First-principles data

| crystal | symmetry | system | functional | remark | result |
|---|---|---|---|---|---|
| ordered Ga0.7Al0.3 | P-1, no. 2 | neutral antisite Ga on the Al sublattice (next to 2 Al and 10 Ga), 30-atom cell | vdW-DF2 | doubtful | average DOS within approximately ±0.4 eV of the Fermi level 0.344 states/eV per atom |
| In3GaPSb3(11-20) surface | R3m, no. 160 | 11.1 Å film | HSE06 hybrid DFT | - | calculated min. direct gap 1.169 eV |
| TiTe5 | Cmcm, no. 63 | 2D sheet, 1 layer | MGGAC | - | average DOS within approximately ±0.2 eV of the Fermi level 0.154 states/eV per atom |
| ordered Si0.5Ge0.5 | P4122, no. 91 | neutral Ge vacancy, 64-atom cell, Si-rich | r2SCAN meta-GGA | - | formation enthalpy 3.50 eV |
| Ca2Mg3Ir | P63/mmc, no. 194 | - | DFT (PBEsol) | - | calculated band gap Eg 0.00 eV |
| ordered GaP0.75Sb0.25(100) surface | I-42m, no. 121 | 11.2 Å film | HSE06 hybrid DFT | - | ionization energy 4.83 eV |
| BiInSb2Te6 | - | substitutional As on the Te site (next to 1 In and 2 Sb) in a sheet, 1 in 12 | DFT-LDA | doubtful | total spin magnetic moment of the cell 0.958 μB |
| VCo3Si5 | I-4m2, no. 119 | substitutional Ni on the Co site (next to 8 Si), 1 in 12 | DFT (PBEsol) | - | energy of substitution -0.06 eV |
| Sc5TiAs6 | C2/m, no. 12 | neutral As vacancy (site 1 of 2), 36-atom cell | HSE03 | - | average DOS within approximately ±0.4 eV of the Fermi level 0.295 states/eV per atom |
| ordered Sr0.5Ca0.5Ag2 | C2, no. 5 | - | r2SCAN meta-GGA | - | average DOS within approximately ±0.4 eV of the Fermi level 0.378 states/eV per atom; mixing enthalpy with respect to Imma CaAg2 and Imma SrAg2 5.982 meV per atom |
| SrFe2P2 | I4/mmm | (101) surface, 3.6 Å film | DFT (PBEsol) | - | net magnetic moment μ 0.76 μB/atom |
| Pd7In | Fm-3m, no. 225 | substitutional Ga on the In site, 1 in 4 | DFT (PBEsol) | - | energy of substitution -0.17 eV |
| Au2Ag6Sb(010) surface | Immm, no. 71 | 4.3 Å film | HISS | doubtful: it includes the strain energy of another functional's geometry | surface energy per unit area 0.87 J m-2 |
| V2Pt2SSe7 | Pm | neutral S-on-Se antisite (site 7 of 7), 24-atom cell | rVV10 | - | average DOS within approximately ±0.4 eV of the Fermi level 0.447 states/eV per atom; degree of spin polarisation around EF 50.60 %; total spin magnetic moment of the cell 3.821 μB; largest local magnetic moment (spin contribution) 1.116 μB |
| AuSb | Pnma, no. 62 | - | HSE06 hybrid DFT | - | calculated band gap Eg 0.00 eV |
| Y2Se3 | C2/m | neutral Y vacancy (site 3 of 3), 30-atom cell | SCAN+rVV10 | - | calculated maximum bandgap in the neighbourhood of the Fermi energy 1.040 eV; calculated HOMO-LUMO gap 0.487 eV |
| Mg2Cu3Ge | P63/mmc | Ni substituting for Cu, 1 in 18 | r2SCAN meta-GGA | - | energy of substitution -0.30 eV |
| KAsS3 | P21 | neutral As vacancy, 30-atom cell, from the pure elements | r2SCAN+D3(BJ)-ATM | - | formation enthalpy 1.88 eV |
| HfZr2Ti2N5 | I4mm | - | r2SCAN meta-GGA | doubtful: it includes the strain energy of another functional's geometry | formation energy -1.93 eV per atom |
| BaAgAlH6 | F-43m, no. 216 | neutral Al self-interstitial, 36-atom cell | vdW-DF | - | average DOS within approximately ±0.4 eV of the Fermi level 0.073 states/eV per atom |
| CoAg2Cu(11-20) surface | R3m, no. 160 | 8.1 Å film | r2SCAN+rVV10 | - | vacuum work function 4.19 eV |
| KAg3Te2 | C2/m | (110) surface, 4.3 Å film | HSE06 hybrid DFT | - | calculated band gap Eg 2.59 eV |
| SiC2N4 | Pn-3m, no. 224 | substitutional Ga on the Si site, 1 in 8 | r2SCAN meta-GGA | - | lattice parameter along the a axis 6.688 Å; mean distance between the dopant and its 4 nearest neighbours 1.853 Å; volume change per atom 2.109 % |
| Sc2Ge2Se5(010) surface | Cm, no. 8 | 5.5 Å film | DFT-LDA | - | calculated band gap Eg 1.65 eV |